Formula  Symmetry  Case  Functional  Remark  Result
TlKRb₂Br₄  P2/m  Cl_Br (next to 2 K, 3 Rb and 1 Tl), on 1 of 16 sublattice sites  LC-ωPBE  -  calculated largest gap near E_F 9.387 eV; calculated highest occupied to lowest unoccupied eigenvalue gap 9.387 eV
CaAs₂ (001)  Pnma  20.7 Å thick film  DFT (r2SCAN)  doubtful  WF 3.46 eV
VBaKF₆  P3m1  neutral v_F (site 2 of 2), 27-site supercell  hybrid DFT (HSE06)  doubtful  calculated largest gap near E_F 3.078 eV
GaNiRuV (100)  I4̄m2  3.8 Å thick film  hybrid DFT (HSE06)  -  WF 4.61 eV
Ag2GeS2Te  Imm2  (010) surface, 17.8 Å film  DFT-PBEsol  -  electron affinity 4.81 eV
AgScSrSeTe₂  Cmcm  -  DFT-PBEsol  -  effective mass of electrons 0.56 m₀
Ba₂As  I4/mmm  -  HSEsol  -  calculated band gap 0.00 eV
Co₃ZrTi₂  P4/mmm  -  HSE12  -  calculated band gap 0.00 eV
Ir₆Sc₂B  Fm3̄m  -  DFT (r2SCAN)  -  mean density of states in a window of roughly ±0.4 eV centred on E_F 0.451 states/eV per atom; shear modulus (VRH average) 145.4 GPa; E_VRH 369.5 GPa; elastic modulus C11 446.8 GPa; elastic modulus C12 179.7 GPa; elastic modulus C44 153.9 GPa
CrHfP  -  (001) surface slab, film thickness ~8 Å  DFT (LDA)  -  calculated band gap 0.00 eV
RuLaSi₂  P2₁/m  Ba_La, on 1 of 8 sublattice sites  DFT-PBEsol  -  substitution energy E_sub 1.59 eV
AlIn₂ScN₄  P2/m  As_N (next to 2 Al, 3 In and 1 Sc), on 1 of 16 sublattice sites  optB88-vdW  doubtful: it includes the strain energy of another functional's geometry  substitution energy E_sub 2.97 eV
SnHfS₃Se  P1̄  P_Se, on 1 of 4 sublattice sites  HSE06+D3(BJ)  -  calculated largest gap near E_F 0.789 eV; calculated highest occupied to lowest unoccupied eigenvalue gap 0.000 eV
AlCoMn₂ (110)  P4mm  4.0 Å thick film  PBEsol+SOC  doubtful: it includes the strain energy of another functional's geometry  surface energy γ 2.06 J m-2
HgCuAgGeSe₄  I4̄  neutral V_Cu, 32-site supercell  DFT (r2SCAN)  -  average outward movement of the atoms coordinating the defect site -0.103 Å; displacement d_max of the most displaced host atom 0.200 Å
Au₃Ca₂Sr (110)  P4/mmm  10.3 Å thick film  r²SCAN+SOC  -  mean density of states in a window of roughly ±0.2 eV centred on E_F 0.661 states/eV per atom
ditantalum nitride (Ta₂N)  P3̄1m  (112̄0) facet, 10.5 Å thick film  hybrid DFT (HSE06)  -  WF 3.90 eV
Hf₂Ba₃O₇  I4/mmm  Ca_Ba (9-fold site), on 1 of 6 sublattice sites  DFT (r2SCAN)  -  substitution energy E_sub 0.35 eV
Y5Ge3  P63/mcm  Sc substituting for Y (8-fold site), 1 in 20  optB88-vdW  doubtful: it includes the strain energy of another functional's geometry  substitution energy E_sub 0.05 eV
Sc2TaNbO8  Immm  N substituting for O (next to 2 Sc and 1 Ta), 12.5% N  DFT (r2SCAN)  -  lattice constant a 6.273 Å; cell parameter along the b axis 6.783 Å; c 6.854 Å; atomic volume change ΔΩ/Ω_0 1.825 %
Pt₄La₃Ge₂ (010)  C2/m  6.5 Å thick film  DFT-PBEsol  -  WF 3.69 eV
scandium vanadate (ScVO₄)  P2/c  (010) facet, 5.2 Å thick film  MS1  -  electron affinity 4.71 eV
In₃AuSr₃Ge₂ (101̄0)  P6̄2m  6.5 Å thick film  BLYP  -  WF 2.12 eV
KAgRuF6  P312  neutral H interstitial, 27-atom cell  DFT (r2SCAN)  -  displacement d_max of the most displaced host atom 0.581 Å
Pt₂RuNb  P4/mmm  Cu_Pt, Cu doping level: 25%  PBEsol+SOC  -  mean density of states in a window of roughly ±0.4 eV centred on E_F 0.464 states/eV per atom
CaBa₂F₆ (010)  Immm  5.9 Å thick film  r²SCAN+SOC  doubtful: it includes the strain energy of another functional's geometry  surface energy γ 0.68 J m-2
Sn₃AgNi₁₂  P4/mmm  Co_Ni (site 1 of 5), Co doping level: 4.17%  DFT (r2SCAN)  -  mean density of states in a window of roughly ±0.4 eV centred on E_F 0.815 states/eV per atom; degree of spin polarisation around E_F -37.08 %; net μ_spin per cell 6.865 Bohr magnetons; largest on-site spin moment 2.085 Bohr magnetons
In₄P₂AsSb  Cm  Si_As (site 2 of 2), on 1 of 4 sublattice sites  DFT-PBEsol  doubtful  substitution energy E_sub 1.30 eV
InTi₂N MAX phase  -  Gd_In, on 1 of 8 sublattice sites  DFT-PBEsol  -  substitution energy E_sub 1.05 eV
Cu₈GdYb₃  P4̄m2  -  DFT (r2SCAN)  -  formation enthalpy -0.23 eV atom⁻¹
PtIrSc₂  Cmmm  neutral V_Pt, 32-site supercell, all Δμ = 0 relative to the elemental phases  PET-OMAD-S (machine-learned potential)  -  formation energy 2.14 eV
B2 AlIr  Pm3̄m  Pt_Al, on 1 of 16 sublattice sites  OFR2  -  mean density of states in a window of roughly ±0.4 eV centred on E_F 0.268 states/eV per atom